Computed values

Calculations on beta-TeI with r2SCAN+rVV10 yield an energy of formation of -0.05 eV/atom. Experimentally, TeI (α, P-1) has a formation enthalpy of -7.95 kJ/mol (298.15 K, vapour pressure). Calculations on KBi3O6 [R3] with r2SCANh yield an energy of formation of -1.23 eV/atom. With vdW-DF3-opt2, we obtain for tetragonal Ag2Cs5Cl4 [P4/mmm] an energy of formation of -1.54 eV/atom. With r2SCAN+rVV10, we obtain for tetragonal ThSrN2 [I41/amd] an energy of formation of -1.55 eV/atom. With r2SCAN+rVV10, we obtain for orthorhombic RhTeCl [Pmmn] an energy of formation of -0.65 eV/atom. Calculations on monoclinic Pd2RhScH2 [C2] with r2SCAN yield an energy of formation of -0.56 eV/atom. With vdW-DF-cx, we obtain for AgBr [P4/nmm] an energy of formation of -0.24 eV/atom. As measured, AgBr (Fm-3m) has a formation enthalpy of -100.4 kJ/mol (298.15 K). With r2SCAN+rVV10, we obtain for hexagonal ReKP2 [P63/mmc] an energy of formation of -0.41 eV/atom. Calculations on tetragonal GaAuLa [I41md] with r2SCAN yield an energy of formation of -0.84 eV/atom. Calculations on Li6BaPd [Immm] with r2SCAN yield an energy of formation of -0.10 eV/atom. Calculations on SrCaTi2O6 [Pmn21] (no spin) with r2SCAN yield an energy of formation of -3.44 eV/atom. With r2SCAN, we obtain for rhombohedral Zn2BaLi6 [R-3m] an energy of formation of -0.03 eV/atom. Calculations on NaMnSb [Cmcm] with r2SCAN+rVV10 yield an energy of formation of -0.43 eV/atom. Calculations on LiNbS2 [R3m] with r2SCAN+rVV10 yield an energy of formation of -1.51 eV/atom. Calculations on trigonal PtAg2Br6 [P-31m] with r2SCAN+rVV10 yield an energy of formation of -0.35 eV/atom. In experiments on PtAg2Br6 (phase not stated), the formation enthalpy is -398 kJ/mol, or -0.458 eV/atom (single crystal, 298 K). Calculations on hexagonal NbZrP [P-62m] with r2SCAN yield an energy of formation of -1.07 eV/atom.